| Crystal | Space group | Case | expt. | Theory | Remark | Result |
|---|---|---|---|---|---|---|
| Si3C2Ge | C2 | - | - | LDA | doubtful: it includes the strain energy of another functional's geometry | formation energy 0.21 eV per atom |
| SnGeTe₂ | R3m | (112̄0)-oriented surface, 8.6 Å film | - | PBE | doubtful: it includes the strain energy of another functional's geometry | surface energy 0.17 J/m² |
| Ti₂NbN₃ | I4/mmm | W incorporated on the Nb sublattice, 1 in 5 | - | MACE-MPA-0 (machine-learned potential) | - | substitution energy 1.55 eV |
| WRuO₄ | P4̄2₁m | (001)-oriented surface, 5.7 Å film | - | r2SCAN | - | ionization potential 5.69 eV |
| PdNiGeSi | Pmc21 | - | - | MACE-MPA-0 (machine-learned potential) | - | bulk modulus 131 GPa |
| AgCuIn₄ | I422 | - | - | PBEsol | - | density of states within about 0.4 eV of the Fermi level 0.394 states/eV per atom |
| WMoO₆ | Pmn2₁ | - | - | r²SCAN+rVV10 | - | bulk modulus 69 GPa |
| SiO₂ | P1 | Ge incorporated on the Si sublattice (site 1 of 4), 1 in 8 | undoped SiO2 (α-quartz, P3121): band gap = 8.9 eV | PBE+D3 | - | calculated widest gap near the Fermi level 5.690 eV; calculated gap between filled and empty levels 5.690 eV |